With r²SCAN, we obtain for ZrHf2N2 (P-3c1) a bulk modulus of 218 GPa.
With r2SCAN+rVV10, we obtain for BiCdRb (P4/nmm) a bulk modulus of 22 GPa.
Calculations on Fe6Co (R-3m) with r2SCAN+rVV10 yield a bulk modulus of 193 GPa.
With r2SCAN+rVV10, we obtain for Sc3YO6 (Ia-3) a bulk modulus of 178 GPa.
Calculations on Al4V2Zr (I4/mmm) with r²SCAN yield a bulk modulus of 122 GPa.
Calculations on ZnNiSc (Pnma) with r²SCAN yield a bulk modulus of 113 GPa.
Calculations on Ba3Ge2B6O16 (P-1) with r²SCAN yield a bulk modulus of 80 GPa.
Calculations on MgSi (Cmcm) with r²SCAN yield a bulk modulus of 68 GPa.
With r2SCAN+rVV10, we obtain for HgCu2GeTeS3 (Cm) a bulk modulus of 71 GPa.
With r²SCAN, we obtain for V2C (P-3m1) a bulk modulus of 237 GPa.
Calculations on MnZr3P8O28 (P1) with r²SCAN yield a bulk modulus of 41 GPa.
Calculations on FeMn2Ge3 (Cmmm) with r²SCAN yield a bulk modulus of 128 GPa.
Calculations on AlTbSi2O7 (P21/c) with r2SCAN+rVV10 yield a bulk modulus of 171 GPa.
Calculations on HfNiIr2 (P4/mmm) with r²SCAN yield a bulk modulus of 262 GPa.
Calculations on Hf3Co2In3 (P-62m) with r²SCAN yield a bulk modulus of 123 GPa.
With r²SCAN, we obtain for Cu2Mg2Sr (C2/m) a bulk modulus of 40 GPa.